Simulation summary

At the r2SCAN+rVV10 level, bis(ethylcyclopentadienyl)ruthenium adsorbed on a full inhibitor layer of (dimethylamino)dimethyl(3,3,3-trifluoropropyl)silane (bound by SiMe2(C2H4CF3)(NMe2) → SiC7H15NF3* + ½ H2; 1.9 per nm²), less one molecule per cell, on bare ruthenium(0001) (supercell area of 1.57 nm²) shows a shortest C–Ru distance between the molecule and the surface (C in the molecule, Ru in the surface) of 2.17 Å, a minimum distance between ruthenium atoms of the molecule and surface ruthenium atoms of 2.44 Å, a precursor Ru height relative to the top of the undisturbed layer (highest heavy atom) of -3.4 Å and a Bader charge of the adsorbate of -0.55 e.